DFT results

Formula & Space group & Functional & Result \\
\hline
BiSbOS2 & P4/nmm & rev-vdW-DF2 & volume per atom 21 Å³ per atom \\
SrPbSn2O6 & P42/mcm & PBEsol & calculated bandgap 1.6 eV \\